LDA run on Ge2LaPd2 in I4/mmm, uniaxial strain ε = -1.5% along [001] finished: density of states within about 0.2 eV of the Fermi level = 0.549 states/eV per atom
r2SCAN run on Fe4Pt in R-3m finished: density of states within about 0.2 eV of the Fermi level = 0.495 states/eV per atom, spin polarisation near the Fermi level = -49.54 %, largest spin moment on one atom = 2.984 μB
PBEsol run on MgTa in Pm-3m finished: density of states within about 0.2 eV of the Fermi level = 0.997 states/eV per atom
r2SCAN+SOC run on InSe4Ta in Cmmm finished: density of states within about 0.2 eV of the Fermi level = 0.167 states/eV per atom
PBE run on NiPtV in Imm2, biaxially strained by -3.6% in the (010) plane finished: density of states within about 0.2 eV of the Fermi level = 0.774 states/eV per atom, mean Fermi velocity = 3.936 10⁵ m/s, energy relative to the unstrained cell = 30.09 meV/atom, mean in-plane stress, positive in tension = -11.15 GPa
r2SCAN run on MoO2SSr in P4/mmm finished: density of states within about 0.2 eV of the Fermi level = 0.480 states/eV per atom
PBEsol run on L12 Mg3In in Pm-3m finished: density of states within about 0.2 eV of the Fermi level = 0.399 states/eV per atom, mean Fermi velocity = 10.42 10⁵ m/s, shear modulus (Hill average) = 20.79 GPa, Young's modulus (Hill average) = 53.71 GPa, elastic constant C11 = 68.76 GPa, elastic constant C12 = 30.07 GPa
PBE run on Re2S5SeTa, 2D form finished: density of states within about 0.2 eV of the Fermi level = 0.401 states/eV per atom
LDA run on C2GeSi2 in R3m, under an applied pressure of 0.5 GPa finished: density of states within about 0.2 eV of the Fermi level = 0.207 states/eV per atom
PBEsol+U run on MoO6Sr2Ti in P4/mmm finished: density of states within about 0.2 eV of the Fermi level = 0.216 states/eV per atom
r2SCAN run on Ge2Si2Ti3Zr in Pm, biaxially strained by -1% in the (001) plane finished: density of states within about 0.2 eV of the Fermi level = 0.363 states/eV per atom, energy relative to the unstrained cell = 2.744 meV/atom, mean in-plane stress, positive in tension = -2.637 GPa
LDA (VWN) run on NaSn3 in Pm-3m (remark: doubtful) finished: density of states within about 0.2 eV of the Fermi level = 0.433 states/eV per atom, mean Fermi velocity = 7.002 10⁵ m/s
LDA run on NiAs-type MoN in P63/mmc, +1% uniaxial strain along [0001], other dimensions held finished: density of states within about 0.2 eV of the Fermi level = 0.807 states/eV per atom, mean Fermi velocity = 3.601 10⁵ m/s
PBEsol run on Au2Ag3In3 in Pmm2, -3% uniaxial strain along [100] finished: density of states within about 0.2 eV of the Fermi level = 0.278 states/eV per atom, uniaxial stress, positive in tension = -1.536 GPa
PBEsol run on AgF6MnRb2 in Fm-3m, uniaxial strain ε = -1.6% along [111] finished: density of states within about 0.2 eV of the Fermi level = 0.212 states/eV per atom, spin polarisation near the Fermi level = 100 %, largest spin moment on one atom = 3.333 μB, energy relative to the unstrained cell = 0.557 meV/atom, uniaxial stress, positive in tension = -0.683 GPa
WC run on CoFe in R-3m finished: density of states within about 0.2 eV of the Fermi level = 1.508 states/eV per atom, mean Fermi velocity = 2.626 10⁵ m/s, spin polarisation near the Fermi level = -1.22 %, largest spin moment on one atom = 2.119 μB; vs measured: Fe0.5Co0.5 (alloy): ordered moment 2.9 μB (for Fe, neutron diffraction)
PBE run on Ti2P in P-62m finished: density of states within about 0.2 eV of the Fermi level = 0.851 states/eV per atom
PBE run on iron palladium (FePd) in R-3m, biaxially strained by -3% in the (0001) plane finished: density of states within about 0.2 eV of the Fermi level = 0.715 states/eV per atom, mean Fermi velocity = 4.512 10⁵ m/s, spin polarisation near the Fermi level = -56.66 %, largest spin moment on one atom = 2.849 μB; vs measured: unstrained FePd (CuAu type, P4/mmm): ordered moment 2.9 μB (for Fe, ordered state)
WC run on IrNiRu in I4mm finished: density of states within about 0.2 eV of the Fermi level = 1.315 states/eV per atom, mean Fermi velocity = 3.623 10⁵ m/s
rev-vdW-DF2 run on NbTe4W in P-6m2, uniaxial strain ε = +1% along [1-100] finished: density of states within about 0.2 eV of the Fermi level = 0.578 states/eV per atom, energy relative to the unstrained cell = 0.712 meV/atom, uniaxial stress, positive in tension = 1.005 GPa
PBEsol run on Bi2FeO6Ru in R3, uniaxial strain ε = +2.4% along [0001] finished: density of states within about 0.2 eV of the Fermi level = 0.686 states/eV per atom, spin polarisation near the Fermi level = 24.95 %, largest spin moment on one atom = 3.613 μB, energy relative to the unstrained cell = 0.966 meV/atom, uniaxial stress, positive in tension = 1.361 GPa
r2SCAN run on beta-titanium finished: density of states within about 0.2 eV of the Fermi level = 2.213 states/eV per atom, mean Fermi velocity = 3.016 10⁵ m/s
BLYP run on Fe4LaSi4Ti in C2/m, +3% [010] uniaxial strain, lateral dimensions fixed finished: density of states within about 0.2 eV of the Fermi level = 0.867 states/eV per atom
PBEsol run on anti-CdI2-type CTa2 finished: density of states within about 0.2 eV of the Fermi level = 0.231 states/eV per atom, mean Fermi velocity = 4.478 10⁵ m/s
PBE run on O4TiV in I-4m2, biaxially strained by -1% in the (110) plane finished: density of states within about 0.2 eV of the Fermi level = 0.489 states/eV per atom, spin polarisation near the Fermi level = 93.80 %, largest spin moment on one atom = 1.070 μB
r2SCAN+rVV10 run on 1T-platinum diselenide in P-3m1 finished: density of states within about 0.2 eV of the Fermi level = 0.173 states/eV per atom
PBEsol run on gold (Au) in Fm-3m, biaxially strained by -0.8% in the (001) plane finished: density of states within about 0.2 eV of the Fermi level = 0.284 states/eV per atom, mean Fermi velocity = 13.37 10⁵ m/s, energy relative to the unstrained cell = 0.523 meV/atom, mean in-plane stress, positive in tension = -0.743 GPa
PBE run on L12 AuCu3 finished: density of states within about 0.2 eV of the Fermi level = 0.256 states/eV per atom
PBE run on Fe2SSe in P2_1/m (remark: doubtful) finished: density of states within about 0.2 eV of the Fermi level = 0.458 states/eV per atom
PBE run on SrSnBi2 in I4/mmm, +1.6% uniaxial strain along [110] finished: density of states within about 0.2 eV of the Fermi level = 0.606 states/eV per atom, energy relative to the unstrained cell = 0.904 meV/atom, uniaxial stress, positive in tension = 0.466 GPa
r2SCAN run on Cu5Ni2 in R-3m, biaxially strained by -1.2% in the (0001) plane finished: density of states within about 0.2 eV of the Fermi level = 0.493 states/eV per atom
PBEsol run on Au3CuNi2Sn2 in Amm2, uniaxial strain ε = -3.6% along [100] finished: density of states within about 0.2 eV of the Fermi level = 0.479 states/eV per atom, energy relative to the unstrained cell = 5.655 meV/atom, uniaxial stress, positive in tension = -3.156 GPa